DFT results

adsorbate-free Ir (111) facet, surface Ir atom (bonded to H and 9 Ir, and to Al of the adsorbate; 0.1 Å above the adsorbate-free surface's top heavy atom) beside the adsorbed product of the step AlHMe2 → AlMe2* + H*, surface concentration Γ = 0.98 nm⁻² by r2SCAN+rVV10 (remark: the product may have lower forms) => r(Ir-H) 1.80 Å, d_min(Ir–Ir) 2.72 Å, max. Ir-Ir bond distance 2.80 Å, surface–adsorbate Ir–Al bond length 2.46 Å